First-principles data

Q: What does AM05 give for Ti<sub>2</sub>Bi [I4/mmm] (+3% biaxial (100) strain at constant perpendicular cell length)?
A: The density of states within about 0.2 eV of the Fermi level is 1.296 states/eV per atom.